At the r2SCAN, harmonic level, tetragonal SrMg4Ge2 (P42/mnm) shows a single-axis r.m.s. atomic displacement √⟨u²⟩ of Ge at T = 298 K (r2SCAN meta-GGA) of 0.0985 Å.
At the r2SCAN, harmonic level, tetragonal ScZn2Ge (P4/mmm) shows a single-axis r.m.s. atomic displacement √⟨u²⟩ of Ge at T = 298 K (r2SCAN meta-GGA) of 0.0844 Å.
At the r2SCAN, harmonic level, monoclinic Sc2PtGe (P21/m) shows a single-axis r.m.s. atomic displacement √⟨u²⟩ of Ge at T = 298 K (r2SCAN meta-GGA) of 0.0974 Å.
According to r2SCAN, harmonic, hexagonal Ti4GeN3 (P63/mmc) (element: Ge) has a single-axis r.m.s. atomic displacement √⟨u²⟩ of Ge at T = 298 K (r2SCAN meta-GGA) of 0.081 Å.